* DyBiBr$_6$ (R3), ion: Br, by: vacancy, directions: 1: a search for hops corrected in HSE06 (with a learned potential, which alone relaxed some or all structures) (remark: here with no correction for the supercell's size) migration barrier for Br by vacancies along the easiest path, by HSE06 0.678 eV
* Li$_3$BiBr$_6$ (C2): a search for hops corrected in HSE06 (with a learned potential, which alone relaxed some or all structures) (remark: here with no correction for the supercell's size) migration barrier for Br by vacancies along the easiest path, by HSE06 0.318 eV
* RbPbBr3 (Cmcm): a search for hops corrected in HSE06 (with a learned potential, which alone relaxed some or all structures) migration barrier for Br by vacancies along the easiest path, by HSE06 0.288 eV